First-principles data

According to GGA-PBE, Li2BeSi (space group P6_3/mmc) has a D_calc of 1.53 g/cc, a decomposition energy ΔE_d (compound minus competing phases) of -7 meV/atom, an energy of cohesion of 3.08 eV per atom and a density of states at the Fermi level of 0.10 per eV per atom.

At the GGA-PBEsol level, BaAuTl3 (space group I4mm) shows a D_calc of 10.78 g/cc and a density of states at the Fermi level of 0.52 per eV per atom.